Computed values

| Crystal | Space group | Case | Theory | Remark | Result |
|---|---|---|---|---|---|
| iridium | Fm-3m | substitutional Co on the Ir site at the 1/2⟨110⟩ 60° dislocation, Burgers vector 1/2⟨110⟩, line along ⟨110⟩, glide plane (111), one defect per 8.1 Å of line | PBEsol | - | nearest-neighbor distance of Co in the bulk 2.68 Å; Löwdin partial charge of Co in bulk material 0.37 e; Hirshfeld moment on the Co atom in the bulk crystal 1.01 μB |
| extra Co atom in organosilicate low-k glass (SiCOH) with one methyl group bonded to each Si | - | charge +1, mean over cells' lowest sites | r²SCAN | this method missed its lab check; the glass is a bond-switching model | d_min(Co–X), X = any neighbouring atom 1.94 Å |
| Co_i in a-SiN:H ([H] = 20 at.%) | - | charge +1, mean over cells' lowest sites | r²SCAN | this method missed its lab check; the glass is a bond-switching model | d_min(Co–X), X = any neighbouring atom 1.70 Å |
| an extra Co atom in amorphous Al2O3 | - | charge +2, mean over cells' lowest sites | r²SCAN | this method missed its lab check; a learned potential made the glass | d_min(Co–X), X = any neighbouring atom 1.94 Å |
| copper | Fm-3m | cobalt replacing copper at the pure edge (1/2)⟨110⟩ dislocation, Burgers vector 1/2⟨110⟩, line along ⟨112⟩, glide plane (111), one defect per 8.7 Å of line | PBEsol | - | nearest-neighbor distance of Co in the bulk 2.5 Å; Löwdin partial charge of Co in bulk material 0.00 e; Hirshfeld moment on the Co atom in the bulk crystal 1.19 μB |
| tungsten | Im-3m | substitutional Co (W site) at the mixed-character 1/2⟨111⟩ dislocation with 71° between line and Burgers vector, Burgers vector 1/2⟨111⟩, line along ⟨111⟩, glide plane (110), one defect per 8.2 Å of line | PBEsol | - | nearest-neighbor distance of Co in the bulk 2.72 Å; Löwdin partial charge of Co in bulk material 0.51 e; Hirshfeld moment on the Co atom in the bulk crystal 1.48 μB |
| ruthenium | P63/mmc | Co_Ru at the prismatic ⟨a⟩ edge dislocation, Burgers vector 1/3⟨11-20⟩, line along [0001], glide plane (1-100), one defect per 8.5 Å of line | PBEsol | - | nearest-neighbor distance of Co at the dislocation core 2.47 Å; Löwdin atomic charge of Co at the dislocation core 0.37 e; distance r from the core center, most stable site 2.2 Å; excess Voronoi cell volume at its preferred segregation site in the solute-free core -3.3 % |
| rhodium | Fm-3m | cobalt replacing rhodium at the pure edge (1/2)⟨110⟩ dislocation, Burgers vector 1/2⟨110⟩, line along ⟨112⟩, glide plane (111), one defect per 9.3 Å of line | PBEsol | - | nearest-neighbor distance of Co at the dislocation core 2.48 Å; Löwdin atomic charge of Co at the dislocation core 0.43 e; m_Hirshfeld(Co) at the dislocation core 1.41 μB; distance r from the core center, most stable site 4.1 Å; excess Voronoi cell volume at its preferred segregation site in the solute-free core -2.3 % |